Simulation summary

| compound | symmetry | method | result |
|---|---|---|---|
| trigonal YAg3In2 | P-3m1 | r2SCAN | width of the hyperbolic range of photon energy 0.00 eV; chroma C* 5; lightness L* 82; redness a* 1; yellowness b* 5; least plasma energy over polarisations 4.92 eV |
| ScIrSb | F-43m | r2SCAN+rVV10 | bulk modulus 140 GPa |